{"formula": "CH3N adsorbate on Ru(10-15)", "xc": "RPBE//rev-vdW-DF2", "remark": "the same calculation in rev-vdW-DF2 missed its lab check", "formation energy relative to CH4(g), NH3(g) and H2(g) [eV]": 0.74}
{"formula": "C(CHCH3)CHCHCHCH ring adsorbed on Ir(211)", "xc": "detailed balance with unit sticking on rev-vdW-DF2", "remark": "this method missed its lab check on binding energies", "log10 of the thermal desorption rate constant k_des in s⁻¹ at 200 °C": -22.5, "log10 of the thermal desorption rate constant k_des in s⁻¹ at 300 °C": -15.2, "log10 of the thermal desorption rate constant k_des in s⁻¹ at 400 °C": -10.1}